Relaxed structures from a DFT study of Zr(NEtMe)4 adsorbed on fluorinated rutile SnO2(110), with 4.7 terminal F and 4.7 bridging F per nm²

They can include metastable forms and reference structures, such as a clean host or a free molecule. Learned potentials proposed many of the starting structures, and made any amorphous part.

A slab (C12F32H32N4O112Sn64Zr), relaxed in r2SCAN+rVV10 with the first 104 atoms held:
257
Lattice="14.4465 0 0 -6.2327 11.8843 0 0 0 38" pbc="T T F"
F 0.001 -0.001 5
F 2.834 1.485 5
F 5.666 2.97 5
F 8.499 4.456 5
F -3.115 5.941 5
F -0.283 7.427 5
F 2.55 8.912 5
F 5.382 10.398 5
F 7.221 0.004 5.769
F 10.053 1.489 5.769
F -1.56 2.974 5.769
F 1.272 4.46 5.769
F 4.104 5.946 5.769
F 6.937 7.431 5.769
F -4.677 8.917 5.769
F -1.844 10.402 5.769
Sn -0.003 0.004 6.896
Sn 2.83 1.49 6.896
Sn 5.662 2.975 6.896
Sn 8.495 4.461 6.896
Sn -3.119 5.946 6.896
Sn -0.287 7.432 6.896
Sn 2.546 8.918 6.896
Sn 5.378 10.403 6.896
O 12.404 0.45 7.004
O 4.869 1.046 7.01
O 0.79 1.935 7.004
O 7.701 2.531 7.01
O 3.623 3.421 7.004
O 10.534 4.017 7.01
O 6.455 4.906 7.004
O -1.08 5.502 7.01
O 9.288 6.392 7.004
O 1.752 6.988 7.01
O -2.326 7.877 7.004
O 4.585 8.473 7.01
O 0.506 9.363 7.004
O 7.417 9.959 7.01
O 3.339 10.848 7.004
O -4.197 11.444 7.01
Sn 8.637 0.747 7.099
Sn 11.469 2.233 7.099
Sn -0.145 3.718 7.099
Sn 2.688 5.204 7.099
Sn 5.52 6.689 7.099
Sn 8.353 8.175 7.099
Sn -3.261 9.661 7.099
Sn -0.429 11.146 7.099
O 7.22 0.006 8.351
O 10.052 1.491 8.351
O -1.562 2.977 8.351
O 1.271 4.463 8.351
O 4.103 5.948 8.351
O 6.936 7.434 8.351
O -4.678 8.919 8.351
O -1.845 10.405 8.351
O -0.003 0.005 8.982
O 2.829 1.491 8.982
O 5.662 2.977 8.982
O 8.494 4.462 8.982
O -3.12 5.948 8.982
O -0.287 7.433 8.982
O 2.546 8.919 8.982
O 5.378 10.404 8.982
Sn 1.414 0.747 10.277
Sn 4.246 2.232 10.277
Sn 7.079 3.718 10.277
Sn 9.912 5.204 10.277
Sn -1.702 6.689 10.277
Sn 1.13 8.175 10.277
Sn 3.963 9.66 10.277
Sn 6.795 11.146 10.277
Sn 7.221 0.004 10.414
O 5.2 0.414 10.362
O 12.073 1.081 10.362
Sn 10.053 1.49 10.414
O 8.033 1.899 10.362
O 0.459 2.567 10.362
Sn -1.561 2.976 10.414
O 10.865 3.385 10.362
O 3.292 4.052 10.362
Sn 1.272 4.461 10.414
O -0.749 4.87 10.362
O 6.125 5.538 10.362
Sn 4.104 5.947 10.414
O 2.084 6.356 10.362
O 8.957 7.024 10.362
Sn 6.937 7.432 10.414
O 4.916 7.842 10.362
O -2.657 8.509 10.362
Sn -4.677 8.918 10.414
O 7.749 9.327 10.362
O 0.176 9.995 10.362
Sn -1.845 10.403 10.414
O -3.865 10.813 10.362
O 3.008 11.48 10.362
O -0.003 0.005 11.594
O 2.83 1.49 11.594
O 5.662 2.976 11.594
O 8.495 4.461 11.594
O -3.119 5.947 11.594
O -0.286 7.433 11.594
O 2.546 8.918 11.594
O 5.378 10.404 11.594
O 7.229 0.008 12.459
O 10.062 1.494 12.47
O 12.885 2.975 12.471
O 1.272 4.459 12.467
O 4.103 5.946 12.467
O 6.938 7.431 12.469
O 9.761 8.913 12.467
O -1.849 10.401 12.457
Sn -0.002 0.003 13.631
Sn 2.829 1.489 13.623
Sn 5.665 2.975 13.623
Sn 8.496 4.462 13.63
Sn -3.119 5.945 13.633
Sn -0.29 7.43 13.623
Sn 2.548 8.917 13.618
Sn 5.381 10.405 13.626
O 12.426 0.415 13.725
O 4.852 1.077 13.711
O 0.811 1.896 13.726
O 7.687 2.565 13.713
O 3.645 3.38 13.73
O 10.516 4.052 13.727
O 6.476 4.868 13.725
O -1.1 5.538 13.723
O 9.309 6.356 13.727
O 1.729 7.025 13.728
O -2.31 7.842 13.713
O 4.568 8.512 13.721
O 0.523 9.327 13.711
O 7.4 9.994 13.721
O 3.359 10.815 13.714
Sn -0.425 11.146 13.742
O -4.213 11.476 13.713
Sn 8.646 0.752 13.767
Sn 11.472 2.234 13.791
Sn -0.146 3.717 13.781
Sn 2.687 5.202 13.78
Sn 5.521 6.689 13.778
Sn 8.351 8.173 13.787
Sn -3.268 9.656 13.758
O 7.214 0.007 15.077
O 10.043 1.486 15.116
O -1.562 2.977 15.109
O 1.27 4.457 15.096
O 4.105 5.946 15.093
O 6.939 7.429 15.102
O -4.664 8.927 15.108
O -1.838 10.402 15.071
O 2.842 1.455 15.713
O 5.686 2.944 15.711
O 8.505 4.445 15.726
O -3.123 5.961 15.732
O -0.317 7.454 15.714
O 2.537 8.94 15.696
O 5.376 10.426 15.716
O -6.221 11.869 15.726
Sn 4.243 2.238 16.928
Sn 1.134 8.157 16.916
Sn 3.968 9.658 16.932
Sn 1.415 0.748 16.961
Sn 7.078 3.723 16.957
Sn 9.911 5.204 16.974
Sn -1.702 6.683 16.976
Sn 6.797 11.148 16.971
Sn 7.221 0.004 17.121
O 12.087 1.044 17.125
O 0.482 2.528 17.103
O 10.841 3.415 17.133
O 3.314 4.016 17.085
O -0.762 4.908 17.114
O 6.139 5.499 17.104
O 2.063 6.383 17.082
O 8.98 6.993 17.122
O 4.896 7.876 17.089
O 7.731 9.364 17.107
O 0.205 9.966 17.125
Sn -1.83 10.396 17.107
O 5.186 0.434 17.156
Sn 10.055 1.489 17.194
O 7.99 1.913 17.175
Sn -1.559 2.976 17.185
Sn 1.275 4.455 17.173
Sn 4.103 5.947 17.167
Sn 6.934 7.431 17.178
O -2.62 8.494 17.179
Sn 9.763 8.921 17.178
O -3.837 10.856 17.181
O 2.995 11.435 17.16
F 0.015 0 18.324
F 2.846 1.505 18.309
F 5.637 2.977 18.296
F 8.484 4.452 18.324
F -3.118 5.958 18.334
F -0.273 7.458 18.319
F 2.545 8.889 18.257
F 5.363 10.399 18.312
F 9.977 1.425 19.118
F -1.555 2.97 19.099
F 1.307 4.459 19.091
F 4.075 5.963 19.088
F 6.921 7.436 19.093
F -4.666 8.977 19.101
F -1.55 10.384 19.151
F 0.826 11.813 19.176
H 2.105 7.697 20.176
H -2.65 8.8 20.156
H 3.582 9.439 20.241
H 2.932 11.093 20.228
H 6.811 2.104 20.282
H 4.175 2.685 20.455
H 2.564 1.136 20.663
H -3.24 11.286 20.685
H 6.261 3.684 20.837
C 2.921 10.14 20.763
Zr -0.21 10.768 20.832
N 4.614 0.727 20.913
N 1.577 9.6 20.86
H 0.557 7.784 21.012
C 1.585 8.151 21.032
C 3.224 0.381 21.104
C 6.253 2.617 21.065
C 4.822 2.125 21.152
C -2.475 8.55 21.195
H -2.251 7.476 21.27
H -3.42 8.72 21.723
H 3.381 10.303 21.745
N -1.392 9.333 21.765
H 8.411 0.393 22.022
H 6.78 2.479 22.006
H 4.395 2.387 22.143
H 2.975 0.355 22.179
H 2.245 6.562 22.318
C 2.294 7.652 22.293
H 3.347 7.935 22.29
N 0.263 11.734 22.67
H -0.656 7.757 22.929
C 7.837 0.343 22.951
C -0.999 8.793 23.067
H 1.827 8.043 23.199
H 7.788 1.362 23.351
H -0.147 9.362 23.443
H -1.651 11.653 23.498
H 2.349 10.303 23.63
C 5.572 0.152 23.73
H -2.906 8.084 23.846
H 5.506 1.24 23.891
C 2.335 11.34 23.965
C -2.119 8.79 24.108
H 3.363 11.687 24.078
H -2.573 9.777 24.212
H -0.339 11.594 24.681
H 1.854 11.383 24.942
H -1.715 8.495 25.077

A slab (C12F32H32N4O112Sn64Zr), relaxed in r2SCAN+rVV10 with the first 104 atoms held:
257
Lattice="14.4465 0 0 -6.2327 11.8843 0 0 0 38" pbc="T T F"
F 0.001 -0.001 5
F 2.834 1.485 5
F 5.666 2.97 5
F 8.499 4.456 5
F -3.115 5.941 5
F -0.283 7.427 5
F 2.55 8.912 5
F 5.382 10.398 5
F 7.221 0.004 5.769
F 10.053 1.489 5.769
F -1.56 2.974 5.769
F 1.272 4.46 5.769
F 4.104 5.946 5.769
F 6.937 7.431 5.769
F -4.677 8.917 5.769
F -1.844 10.402 5.769
Sn -0.003 0.004 6.896
Sn 2.83 1.49 6.896
Sn 5.662 2.975 6.896
Sn 8.495 4.461 6.896
Sn -3.119 5.946 6.896
Sn -0.287 7.432 6.896
Sn 2.546 8.918 6.896
Sn 5.378 10.403 6.896
O 12.404 0.45 7.004
O 4.869 1.046 7.01
O 0.79 1.935 7.004
O 7.701 2.531 7.01
O 3.623 3.421 7.004
O 10.534 4.017 7.01
O 6.455 4.906 7.004
O -1.08 5.502 7.01
O 9.288 6.392 7.004
O 1.752 6.988 7.01
O -2.326 7.877 7.004
O 4.585 8.473 7.01
O 0.506 9.363 7.004
O 7.417 9.959 7.01
O 3.339 10.848 7.004
O -4.197 11.444 7.01
Sn 8.637 0.747 7.099
Sn 11.469 2.233 7.099
Sn -0.145 3.718 7.099
Sn 2.688 5.204 7.099
Sn 5.52 6.689 7.099
Sn 8.353 8.175 7.099
Sn -3.261 9.661 7.099
Sn -0.429 11.146 7.099
O 7.22 0.006 8.351
O 10.052 1.491 8.351
O -1.562 2.977 8.351
O 1.271 4.463 8.351
O 4.103 5.948 8.351
O 6.936 7.434 8.351
O -4.678 8.919 8.351
O -1.845 10.405 8.351
O -0.003 0.005 8.982
O 2.829 1.491 8.982
O 5.662 2.977 8.982
O 8.494 4.462 8.982
O -3.12 5.948 8.982
O -0.287 7.433 8.982
O 2.546 8.919 8.982
O 5.378 10.404 8.982
Sn 1.414 0.747 10.277
Sn 4.246 2.232 10.277
Sn 7.079 3.718 10.277
Sn 9.912 5.204 10.277
Sn -1.702 6.689 10.277
Sn 1.13 8.175 10.277
Sn 3.963 9.66 10.277
Sn 6.795 11.146 10.277
Sn 7.221 0.004 10.414
O 5.2 0.414 10.362
O 12.073 1.081 10.362
Sn 10.053 1.49 10.414
O 8.033 1.899 10.362
O 0.459 2.567 10.362
Sn -1.561 2.976 10.414
O 10.865 3.385 10.362
O 3.292 4.052 10.362
Sn 1.272 4.461 10.414
O -0.749 4.87 10.362
O 6.125 5.538 10.362
Sn 4.104 5.947 10.414
O 2.084 6.356 10.362
O 8.957 7.024 10.362
Sn 6.937 7.432 10.414
O 4.916 7.842 10.362
O -2.657 8.509 10.362
Sn -4.677 8.918 10.414
O 7.749 9.327 10.362
O 0.176 9.995 10.362
Sn -1.845 10.403 10.414
O -3.865 10.813 10.362
O 3.008 11.48 10.362
O -0.003 0.005 11.594
O 2.83 1.49 11.594
O 5.662 2.976 11.594
O 8.495 4.461 11.594
O -3.119 5.947 11.594
O -0.286 7.433 11.594
O 2.546 8.918 11.594
O 5.378 10.404 11.594
O 7.212 0.001 12.455
O 10.063 1.495 12.455
O -1.548 2.982 12.469
O 1.272 4.461 12.474
O 4.106 5.945 12.47
O 6.935 7.431 12.469
O -4.676 8.916 12.472
O -1.856 10.396 12.469
Sn 0 0.005 13.628
Sn 2.829 1.489 13.632
Sn 5.66 2.974 13.623
Sn 8.498 4.461 13.622
Sn -3.117 5.947 13.631
Sn -0.286 7.432 13.633
Sn 2.543 8.915 13.624
Sn 5.38 10.403 13.619
O 12.424 0.416 13.717
Sn 8.638 0.746 13.728
O 4.851 1.077 13.717
O 0.811 1.9 13.731
O 7.684 2.563 13.716
O 3.643 3.381 13.731
O 10.519 4.05 13.716
O 6.477 4.864 13.74
O -1.097 5.538 13.732
O 9.309 6.352 13.73
O 1.732 7.024 13.727
O -2.306 7.841 13.734
O 4.563 8.511 13.735
O 0.523 9.329 13.717
O 7.4 9.997 13.727
O 3.356 10.813 13.714
O -4.214 11.479 13.727
Sn 11.483 2.239 13.759
Sn -0.14 3.721 13.795
Sn 2.688 5.203 13.784
Sn 5.52 6.688 13.783
Sn 8.353 8.174 13.78
Sn -3.265 9.658 13.792
Sn -0.439 11.14 13.757
O 7.227 0.007 15.065
O 10.047 1.489 15.062
O 12.873 2.973 15.118
O 1.272 4.462 15.116
O 4.102 5.944 15.104
O 6.939 7.431 15.1
O 9.769 8.913 15.109
O -1.831 10.412 15.115
O -0.007 0.024 15.722
O 2.843 1.472 15.732
O 5.67 2.938 15.721
O 8.52 4.429 15.716
O 11.337 5.926 15.73
O -0.287 7.45 15.735
O 2.519 8.938 15.72
O 5.369 10.429 15.705
Sn 7.073 3.727 16.925
Sn 3.971 9.639 16.922
Sn 6.801 11.14 16.941
Sn 1.413 0.748 16.974
Sn 4.242 2.234 16.97
Sn 9.911 5.206 16.96
Sn -1.701 6.691 16.972
Sn 1.133 8.171 16.98
Sn 7.23 0.004 17.093
Sn 10.056 1.482 17.089
O 0.47 2.529 17.139
O 3.314 4.015 17.119
O -0.774 4.9 17.141
O 6.145 5.501 17.096
O 2.07 6.394 17.127
O 8.972 6.98 17.117
O 4.901 7.869 17.097
O -2.634 8.477 17.128
O 7.728 9.358 17.108
O -3.885 10.847 17.12
O 3.029 11.445 17.135
O 5.227 0.459 17.189
O 12.063 1.037 17.161
O 8.023 1.924 17.158
Sn -1.559 2.975 17.196
O 10.816 3.392 17.189
Sn 1.273 4.462 17.193
Sn 4.106 5.943 17.18
Sn 6.938 7.43 17.175
Sn 9.768 8.915 17.186
O 0.218 9.985 17.193
Sn -1.853 10.407 17.186
F 14.427 0.002 18.323
F 2.842 1.483 18.333
F 5.687 2.984 18.332
F 8.464 4.448 18.321
F 11.321 5.937 18.331
F -0.286 7.446 18.339
F 2.569 8.949 18.332
F 5.368 10.393 18.285
F 12.785 2.92 19.127
F 1.267 4.458 19.11
F 4.136 5.951 19.1
F 6.922 7.431 19.099
F 9.761 8.904 19.104
F -1.832 10.457 19.111
F 7.517 0.074 19.161
F 9.908 1.328 19.15
H 0.423 9.932 19.806
H 10.314 3.623 20.006
H 11.905 0.88 20.318
H 6.582 2.484 20.304
H 6.496 11.209 20.261
H 5.339 9.281 20.372
H 9.911 5.272 20.474
Zr 8.982 0.168 20.743
H 7.879 4.229 20.705
C 10 4.249 20.84
C 0.575 9.678 20.848
C 5.793 11.813 20.842
H 0.916 8.636 20.912
N 4.521 11.105 21.002
H 3.762 9.157 21.124
C 4.726 9.662 21.197
C 6.863 2.187 21.311
H -0.405 9.748 21.329
H 6.585 1.138 21.446
N 8.327 2.366 21.425
C 8.639 3.831 21.375
N 1.553 10.566 21.454
H 10.795 4.243 21.582
H 12.506 0.132 21.807
H 10.8 2.036 21.943
H 6.315 2.805 22.029
H 8.431 4.262 22.363
C 5.411 9.299 22.509
N 8.857 1.603 22.586
H 5.542 8.216 22.556
H 6.401 9.752 22.584
H 2.35 9.154 22.794
C 1.895 10.156 22.813
C 10.248 2.025 22.887
H 2.674 10.824 23.204
H 10.234 3.052 23.263
H 4.819 9.609 23.374
H 0.019 9.332 23.534
H 10.902 0.075 23.554
H 7.009 1.363 23.575
H 0.155 11.074 23.747
C 8.026 1.664 23.794
C 0.712 10.135 23.78
C 10.94 1.114 23.881
H 11.988 1.409 23.939
H 8.034 2.672 24.223
H 8.432 0.963 24.518
H 1.062 9.973 24.802
H 10.522 1.197 24.884

A slab (C12F32H32N4O112Sn64Zr), relaxed in r2SCAN+rVV10 with the first 104 atoms held:
257
Lattice="14.4465 0 0 -6.2327 11.8843 0 0 0 38" pbc="T T F"
F 0.001 -0.001 5
F 2.834 1.485 5
F 5.666 2.97 5
F 8.499 4.456 5
F -3.115 5.941 5
F -0.283 7.427 5
F 2.55 8.912 5
F 5.382 10.398 5
F 7.221 0.004 5.769
F 10.053 1.489 5.769
F -1.56 2.974 5.769
F 1.272 4.46 5.769
F 4.104 5.946 5.769
F 6.937 7.431 5.769
F -4.677 8.917 5.769
F -1.844 10.402 5.769
Sn -0.003 0.004 6.896
Sn 2.83 1.49 6.896
Sn 5.662 2.975 6.896
Sn 8.495 4.461 6.896
Sn -3.119 5.946 6.896
Sn -0.287 7.432 6.896
Sn 2.546 8.918 6.896
Sn 5.378 10.403 6.896
O 12.404 0.45 7.004
O 4.869 1.046 7.01
O 0.79 1.935 7.004
O 7.701 2.531 7.01
O 3.623 3.421 7.004
O 10.534 4.017 7.01
O 6.455 4.906 7.004
O -1.08 5.502 7.01
O 9.288 6.392 7.004
O 1.752 6.988 7.01
O -2.326 7.877 7.004
O 4.585 8.473 7.01
O 0.506 9.363 7.004
O 7.417 9.959 7.01
O 3.339 10.848 7.004
O -4.197 11.444 7.01
Sn 8.637 0.747 7.099
Sn 11.469 2.233 7.099
Sn -0.145 3.718 7.099
Sn 2.688 5.204 7.099
Sn 5.52 6.689 7.099
Sn 8.353 8.175 7.099
Sn -3.261 9.661 7.099
Sn -0.429 11.146 7.099
O 7.22 0.006 8.351
O 10.052 1.491 8.351
O -1.562 2.977 8.351
O 1.271 4.463 8.351
O 4.103 5.948 8.351
O 6.936 7.434 8.351
O -4.678 8.919 8.351
O -1.845 10.405 8.351
O -0.003 0.005 8.982
O 2.829 1.491 8.982
O 5.662 2.977 8.982
O 8.494 4.462 8.982
O -3.12 5.948 8.982
O -0.287 7.433 8.982
O 2.546 8.919 8.982
O 5.378 10.404 8.982
Sn 1.414 0.747 10.277
Sn 4.246 2.232 10.277
Sn 7.079 3.718 10.277
Sn 9.912 5.204 10.277
Sn -1.702 6.689 10.277
Sn 1.13 8.175 10.277
Sn 3.963 9.66 10.277
Sn 6.795 11.146 10.277
Sn 7.221 0.004 10.414
O 5.2 0.414 10.362
O 12.073 1.081 10.362
Sn 10.053 1.49 10.414
O 8.033 1.899 10.362
O 0.459 2.567 10.362
Sn -1.561 2.976 10.414
O 10.865 3.385 10.362
O 3.292 4.052 10.362
Sn 1.272 4.461 10.414
O -0.749 4.87 10.362
O 6.125 5.538 10.362
Sn 4.104 5.947 10.414
O 2.084 6.356 10.362
O 8.957 7.024 10.362
Sn 6.937 7.432 10.414
O 4.916 7.842 10.362
O -2.657 8.509 10.362
Sn -4.677 8.918 10.414
O 7.749 9.327 10.362
O 0.176 9.995 10.362
Sn -1.845 10.403 10.414
O -3.865 10.813 10.362
O 3.008 11.48 10.362
O -0.003 0.005 11.594
O 2.83 1.49 11.594
O 5.662 2.976 11.594
O 8.495 4.461 11.594
O -3.119 5.947 11.594
O -0.286 7.433 11.594
O 2.546 8.918 11.594
O 5.378 10.404 11.594
O 7.228 0.011 12.455
O 10.064 1.498 12.469
O -1.563 2.978 12.473
O 1.27 4.465 12.469
O 4.101 5.951 12.469
O 6.936 7.437 12.473
O 9.757 8.915 12.47
O -1.856 10.401 12.456
Sn -0.004 0.006 13.631
Sn 2.826 1.491 13.622
Sn 5.663 2.98 13.621
Sn 8.495 4.464 13.63
Sn 11.325 5.948 13.633
Sn -0.291 7.433 13.623
Sn 2.545 8.921 13.62
Sn 5.38 10.406 13.628
O 12.423 0.416 13.727
O 4.85 1.08 13.716
O 0.808 1.899 13.724
O 7.685 2.567 13.719
O 3.643 3.383 13.732
O 10.515 4.054 13.734
O 6.476 4.872 13.724
O -1.102 5.541 13.732
O 9.306 6.358 13.728
O 1.729 7.03 13.741
O -2.312 7.844 13.714
O 4.564 8.514 13.736
O 0.522 9.331 13.711
O 7.399 9.996 13.733
O 3.359 10.817 13.716
Sn -0.43 11.148 13.73
O -4.216 11.478 13.72
Sn 8.648 0.755 13.758
Sn 11.472 2.236 13.793
Sn -0.147 3.72 13.782
Sn 2.686 5.206 13.782
Sn 5.521 6.692 13.782
Sn 8.35 8.175 13.795
Sn -3.274 9.656 13.763
O 10.042 1.481 15.118
O -1.562 2.975 15.114
O 1.268 4.461 15.1
O 4.106 5.948 15.099
O 6.936 7.434 15.113
O -4.664 8.922 15.122
O -1.835 10.4 15.067
O 0.988 11.879 15.063
O 2.829 1.467 15.713
O 5.68 2.962 15.709
O 8.501 4.454 15.728
O -3.132 5.974 15.734
O -0.32 7.467 15.718
O 2.524 8.962 15.714
O 5.369 10.43 15.726
O -6.231 11.882 15.73
Sn 4.235 2.252 16.92
Sn 1.129 8.164 16.924
Sn 3.964 9.659 16.943
Sn 1.407 0.756 16.966
Sn 7.074 3.731 16.956
Sn 9.908 5.21 16.977
Sn -1.707 6.69 16.972
Sn 6.794 11.152 16.974
Sn 7.211 0.016 17.091
O 5.186 0.452 17.106
O 12.078 1.046 17.145
O 0.477 2.536 17.118
O 10.838 3.421 17.133
O 3.307 4.025 17.095
O -0.769 4.913 17.115
O 6.138 5.506 17.119
O 2.064 6.393 17.086
O 8.977 6.998 17.145
O 4.89 7.881 17.106
O 7.733 9.37 17.135
Sn -1.846 10.419 17.097
Sn 10.051 1.499 17.194
O 7.989 1.919 17.168
Sn -1.562 2.981 17.191
Sn 1.268 4.465 17.175
Sn 4.101 5.95 17.174
Sn 6.933 7.437 17.19
O -2.607 8.508 17.199
Sn -4.68 8.923 17.201
O 0.191 9.973 17.185
O -3.853 10.861 17.167
O 2.987 11.437 17.199
F 0.006 0.007 18.333
F 2.855 1.496 18.313
F 5.637 2.964 18.296
F 8.483 4.451 18.331
F -3.118 5.964 18.338
F -0.256 7.435 18.325
F 2.531 8.88 18.318
F 5.354 10.406 18.331
F 9.967 1.479 19.131
F 12.874 2.976 19.108
F 1.295 4.474 19.095
F 4.089 5.952 19.098
F 6.91 7.446 19.109
F -4.612 8.968 19.128
F -1.663 10.623 19.148
F 0.782 11.878 19.157
H 2.888 10.476 19.703
H 7.072 2.656 20.238
H -0.95 8.443 20.222
H 4.478 3.093 20.537
H 2.974 1.514 20.636
H 9.267 0.002 20.668
H 6.467 4.242 20.689
H -2.656 8.409 20.663
H 1.907 8.47 20.689
C 2.977 10.806 20.733
Zr -0.463 11.266 20.832
C 6.555 3.207 21.025
H 5.09 10.742 20.971
C -1.639 8.498 21.067
H 4.357 9.155 21.105
H -2.912 11.741 21.089
N 4.985 1.203 21.215
C 3.55 0.903 21.335
C 5.16 2.658 21.278
N 1.674 10.414 21.347
C 4.226 10.206 21.363
H 7.966 1.141 21.525
C 1.67 8.966 21.63
H -1.432 7.623 21.695
N -1.463 9.753 21.786
H 7.182 3.21 21.916
H 0.689 8.645 21.962
H 4.793 3.014 22.253
H 3.18 1.088 22.351
H 2.429 8.687 22.362
C 7.969 0.743 22.539
H -3.447 9.958 22.455
H 4.238 10.301 22.451
N 1.19 11.249 22.489
H 10.149 0.549 22.637
C -2.424 9.931 22.866
H 7.198 1.294 23.08
C 9.321 0.982 23.192
H 9.483 2.06 23.225
H -2.245 10.907 23.331
H -2.663 7.88 23.552
H 0.558 9.721 23.781
C 1.187 10.605 23.803
C -2.369 8.853 23.945
H 2.192 10.346 24.145
H 9.35 0.614 24.218
H -1.366 8.76 24.367
H 0.749 11.319 24.501
H -3.056 9.104 24.755
